formula	space group	case	functional	remark	result
the reactant complex of the gas-phase protolysis TaCl5 + CH3CH(CH3)OH → Ta(CH3CH(CH3)O)Cl4 + HCl	-	singlet	PW6B95-D3(BJ)//ωB97X-D3(BJ)	not checked against measurements	enthalpy at 298 K relative to the separated reactants -94.1 kJ/mol
α-quartz SiO2	P3221	interstitial C, charge -1, spin 1/2, about C1 symmetry, nucleus: C with 1 O at 1.33 Å and 2 Si at 1.81 Å, part of the defect and with the most spin	r2SCAN on HSE06 geometries	-	net spin on the atom (in its Voronoi cell) 0.614 electrons
elementary step Al(CH3)2I* + * → Al(CH3)I* + CH3* on Cu(111)	-	-	r2SCAN+rVV10//rev-vdW-DF2	this method puts whole depositions too far uphill; a bond is so stretched that an adsorbate may be little more than its pieces	reaction energy (each species adsorbed separately) 0.25 eV
adsorbed PF on Al/Ni-terminated NiAl(110)	-	-	rev-vdW-DF2	-	net Bader charge on the adsorbate -1.01 e; work function change on adsorption (one adsorbate per 0.94 nm²) 0.26 eV; highest harmonic wavenumber of the adsorbate 745 cm-1
unsupported (101) nanosheet comprising 6 cationic layers of t-HfO2 (P42/nmc)	-	indexed on a 3.6 × 3.6 × 5.2 Å cell, bare, doped with 1 La for Hf and 1 F for O per 45 Å² cell, dopants in the second cation layer	one-shot HSE06 on r2SCAN+rVV10 orbitals and geometries	the same calculation in r2SCAN+rVV10 missed its lab check; the doped film is only metastable; the doped film is only metastable with the dopants in the middle	segregation energy from the film's middle (negative if favorable) -0.558 eV per La
gas-phase reaction AlF3(PH3) → AlF3 + PH3	-	-	a collision-limit estimate on PBE0-D3(BJ)	not checked against measurements	log10 of an upper bound on the high-pressure rate constant in s⁻¹ (200 °C) 7.1; log10 of an upper bound on the high-pressure rate constant in s⁻¹ (300 °C) 8.8; log10 of an upper bound on the high-pressure rate constant in s⁻¹ (400 °C) 10.0
the gas-phase dissociation InMe2(vinyl)⁺ → InMe(vinyl) + CH3⁺	-	-	ωB97M-V//ωB97X-D3(BJ)	not checked against measurements	dissociation energy at 0 K 4.34 eV
low-density amorphous structure of InGaZnO4 at 5.24 grams per cubic centimetre	-	O atom (of a hydroxyl; neighbours Zn at 2.05 Å (which has 5 O), In at 2.15 Å (6 O); H at 0.971 Å; 0.97 Å from the defect) at interstitial H (charge -1; as a hydroxyl; nearest metals Zn at 2.7 Å, In at 2.7 Å, Ga at 3.0 Å, Ga at 3.1 Å and In at 3.2 Å)	r²SCAN	not checked against measurements; a learned potential made the glass; metals trap two of the electrons, and in HSE06 such forms are almost never as stable as charge +1; includes a lasting rearrangement of the glass; without the cell's charged background, about 0.2 eV higher per unit of positive charge; with the core hole its sign may differ	initial-state O 1s binding-energy shift (relative to its element's mean in the defect-free film) -0.21 eV; initial-state O 1s binding-energy shift (relative to the same atom without the defect) -0.10 eV
fourth transition state in the aqueous cleavage of the Si-O bond of Si(OSiH3)2Cl-OSiH3 (a cluster model of SiO2) by water	-	3 further explicit waters, in pure water, associative path; at this point: Si-O breaks	B3LYP-D4/C-PCM	-	Si-O distance (bond to the leaving group) 2.203 Å; magnitude of the imaginary frequency 110 cm-1
polar orthorhombic ZrO2 (space group 29) with cation-site Y at 6.25% and compensating O vacancies on 1.56% of the O sublattice	-	(001)-oriented film, ε = -3% (biaxial), one Zr30Y2O63 special quasirandom structure, monodomain, x1 along the long cell axis, x3 along P referenced to fluorite	DFT-LDA	not checked against measurements; functionals disagree widely	piezoelectric constant e33 -0.87 C/m²
amorphous SiBCN containing 8 atomic percent hydrogen (modeled as Si28B24N54C8H10)	-	reaction B-C + HF → B-F + H-C of one molecule with one B-C bond, at one 1.78 Å bond taken as typical, where the attacked boron bonds to 3 N and 1 C and the departing carbon to 3 B and 1 Si, making angles of 81°, 94° and 122° with the bond	PBE0-D3(BJ) on r2SCAN+rVV10 geometries	the glass is a bond-switching model; this glass's gap and easiest reactions may be those of defects; the molecule splits at another bond first	calculated gap of the cell at Γ (in the product) 3.85 eV
splitting of a free PHF molecule into neutral PF and H fragments	-	-	PBE0-D3(BJ)//ωB97X-D3(BJ)	not checked against measurements	bond dissociation energy at 0 K 3.00 eV
a-Ta2O5 slab with 4.7 surface OH per nm²	-	bis(dimethylamino)dimethylsilane adsorbed, lateral cell area: 1.27 nm²	r2SCAN+rVV10	not checked against measurements; one patch of a glass that a learned potential made; the slab has a lower form	molecular adsorption energy (negative if bound) -1.42 eV
wurtzite gallium(III) nitride	P6_3mc, No. 186	F interstitial, total magnetization (μB): 0 for q = +1, 1 for q = 0	HSE	one charge is never the lowest (negative U)	transition level above valence band (+1/0) 0.78 eV; transition level below conduction band (+1/0) 2.43 eV
Ru(acac)3 adsorbed on β-Si3N4(0001) with 6.0 NH2 and 6.0 NH per nm²	-	non-dissociative adsorption, θ = 0.67 nm⁻²	ωB97M-V//r2SCAN+rVV10	not checked against measurements	adsorption energy (negative if bound) -1.09 eV
interstitial O2 molecule in a-InGaO with In:Ga = 1:2	-	at the edge of a void, where it stays an S = 1 O2 molecule at net charge 0, neither O attached to a metal atom	r²SCAN	a learned potential made the glass; not checked against measurements, and a related check on crystals missed; one site in one model	transition level below conduction band (0/-1) 0.31 eV